Calculated properties

r2SCAN+rVV10 run on monoclinic (P21/c) HfO2 with Al on 12.5% of the cation sites and W on 6.25% of the cation sites, stress-free, one quasi-random Hf26Al4W2O64 cell finished: β angle = 98.7 °, volume per cation = 33.56 Å³
r2SCAN+rVV10 run on Ho-doped monoclinic Hf0.5Zr0.5O2 (P21/c) with Ho on 18.8% of cation sites and charge-compensating vacancies on 4.69% of O sites, fully relaxed, single Hf13Zr13Ho6O61 SQS finished: β angle = 98.5 °, volume per cation = 35.62 Å³
r2SCAN+rVV10 run on Ho-doped monoclinic ZrO2 (P21/c) with Ho on 6.25% of cation sites and charge-compensating vacancies on 1.56% of O sites, fully relaxed, single Zr30Ho2O63 SQS finished: β angle = 99.2 °, volume per cation = 35.52 Å³